DFT results

a-InGaZnO₄ obtained at a quenching rate of 270 K ps⁻¹, Zn atom (neighbours O at 1.91, 1.96, 1.99 and 2.03 Å; nearest metal Zn at 2.91 Å), quenched sample no. 2, free of defects | r²SCAN ΔSCF (remark: not checked against measurements; a learned potential made the glass) | core-level Zn 2p binding-energy shift (relative to its element's mean in the defect-free film): -0.02 eV